DFT results

## MnFe in P-3m1
HISS results
calculated band gap: 0.00 eV

## Ga6TeSe2S3 in P3m1, no. 156, uniaxial strain ∥ [1-100]: +1%
r2SCAN+D3(BJ) results
E_strain: 0.653 meV/atom
uniaxial stress σ (positive in tension): 1.016 GPa

## W5Nb2 in R-3m, no. 166, +1% (11-20) biaxial strain
MACE-MPA-0 (machine-learned potential) results
E_strain: 4.726 meV/atom
⟨σ∥⟩ (tension positive): 4.469 GPa

## Al5Ni2Hf in I4/mmm, no. 139, -3% (001) biaxial strain
vdW-DF3-opt1 results
electronic density of states near the Fermi level (within about 0.2 eV): 0.268 states/eV per atom
E_strain: 21.45 meV/atom
⟨σ∥⟩ (tension positive): -8.364 GPa

## AgMn2Hf3 in P4/mmm, no. 123, P = 15 GPa
OFR2 results
electronic density of states near the Fermi level (within about 0.2 eV): 0.649 states/eV per atom

## Be3Pb3S2Se4 in Cm, no. 8, uniaxial strain ∥ [010]: +0.75%
DFT-r2SCAN results
maximum distance from Pb to its first-shell neighbors: 3.104 Å
mean transverse normal strain: -0.173 %

## Sn3Ge7Si2 in Cm, no. 8, +1% (010) biaxial strain
GFN1-xTB (tight binding) results
E_strain: 1.797 meV/atom
⟨σ∥⟩ (tension positive): 1.007 GPa

## Sn2CdMgPb2Se6 in C2, no. 5, -1% (010) biaxial strain
DFT-HSE06 results
calculated minimum vertical band gap: 0.780 eV
E_strain: 1.755 meV/atom
⟨σ∥⟩ (tension positive): -1.029 GPa

## CdPb3SeTe3 in Cm, no. 8
DFT-PBEsol results
electron band mass: 0.16 m₀

## Fe2Ca3O5Br2 in I4/mmm, no. 139, -1.5% (001) biaxial strain
HSE06+D3(BJ) results
net spin moment: 0.83 μB per atom

## Al7As4Sb3 in R3, no. 146, uniaxial strain ∥ [0001]: +1.6%
mTASK results
calculated minimum vertical band gap: 2.952 eV

## CoPd2PtSe6 in R-3
MGGAC results
electronic density of states near the Fermi level (within about 0.2 eV): 0.469 states/eV per atom

## CoGaF6 in R-3, no. 148, P = 7.5 GPa
DFT-PBEsol results
calculated band gap: 0.00 eV

## V2TaGe2 in P4/mbm, no. 127, uniaxial strain ∥ [100]: +1%
DFT-r2SCAN results
c lattice constant: 3.286 Å
crystal density: 9.612 g/cc
mean nearest-neighbour distance: 2.534 Å
shortest Ta–neighbor distance in the first coordination shell: 2.609 Å
maximum distance from Ta to its first-shell neighbors: 2.632 Å
mean transverse normal strain: -0.489 %

## ZrBa2S2Te2 in I4/mmm, no. 139
mBEEF results
mh* (harmonic average over directions): 0.377 m₀

## C4H8N2O2Se in P-1, no. 2, +0.5% (010) biaxial strain
DD-r2SCANH results
calculated minimum vertical band gap: 5.024 eV